When the reaction O-SiH2(NMe2)* + H2O → O-SiH2(OH)* + HNMe2 (co-reactant's ligand exchange; following O-H* + SiH2(NMe2)2 → O-SiH2(NMe2)* + HNMe2; the grafted Si is bonded to one O of the surface) on α-cristobalite SiO2(101) with a single-silanol surface concentration of 4.9 × 10¹⁴ cm⁻² (1.63 nm² supercell) is calculated with HSE06-D3(BJ)//r2SCAN+rVV10 with a CCSD(T) cluster correction (remark: not checked against measurements), the energy change on reactant adsorption (adsorbed minus separated) is -0.69 eV, the ΔE from infinitely separated reactants to infinitely separated products is -0.05 eV, the energy of the adsorbed products relative to the separated reactants, prior to desorption is -0.73 eV and the E_des of the gas-phase product is 0.68 eV.

We ran ωB97M-V//r2SCAN+rVV10 on the reaction O-H* + Hf(NEtMe)4 → O-Hf(NEtMe)3* + HNEtMe (first ligand exchange) on chlorinated α-Al2O3(0001) with surface densities of 5.1 nm⁻² terminal Cl and 5.1 nm⁻² bridging OH (1.37 nm² surface cell) (remark: not checked against measurements) and found that its energy of adsorption before reaction, with negative values for bound states is -0.66 eV and its best-site reaction energy including product desorption, from separated reactants to separated products (best of the sites found) is -1.68 eV.

We ran rev-vdW-DF2//r2SCAN+rVV10 on the etch step (*Ge)2(*GeH)Ge(OCH3) + HF(g) → (*Ge)2GeF(OCH3) + *GeH2 (HF breaking the Ge-Ge dimer bond) on germanium (100) surface in the 2×1 reconstruction with one hydrogen atom at each end of every dimer (1.28 nm² surface cell) (remark: not checked against measurements) and found that its energy change on adsorption of the intact reactant (negative if bound) is -0.57 eV and its ΔE_rxn from isolated reactants to product is -0.48 eV.

We ran RPBE//r2SCAN+rVV10 on the etch step (*N)2(*NH)Si(CH3) + HCl(g) → (*N)2(*NH)SiCl + CH4(g) (HCl replacing CH3) on β-Si3N4(0001) with 6.0 NH2 and 6.0 NH per nm² (1.50 nm² cell) (remark: not checked against measurements; a proton is already shared or passed in the adsorbed state) and found that its energy change on adsorption of the intact reactant (negative if bound) is -0.44 eV.

When the reaction Si3H8(g) → Si2H5* + SiH3* (dissociative adsorption; Si2H5 goes to the Si adatom and SiH3 to the Si rest atom) at an adatom and the nearest rest atom (bare Si and bare Si) on clean adatom-reconstructed Si(111)-2×2 (1.54 nm² supercell) is calculated with rev-vdW-DF2//r2SCAN+rVV10 (remark: not checked against measurements), the energy change on reactant adsorption (adsorbed minus separated) is -0.57 eV and the reaction energy ΔE_r with respect to the isolated reactants is -2.04 eV.